Calculated properties

Compound & Space group & System & lab value & Method & Calculated band gap [eV] \\
\hline
WO$_{3}$ & P6/mmm, #191 & - & WO3 (phase not stated): band gap = 2.7 eV (indirect, approximate) & r²SCAN & 0.0 \\
Hf4Mn & Ibam & +1% biaxial strain in the (001) plane, other dimensions held & - & GGA-PBEsol & 0.0 \\
MnW$_{3}$Co$_{8}$ & P$\bar{4}$m2, #115 & lattice fixed to that of NbW$_{3}$Co$_{8}$ & - & r²SCAN & 0.0 \\
LuHI$_{2}$ & P6$_{3}$/mmc, #194 & - & - & HSE06+D3(BJ) & 3.7 \\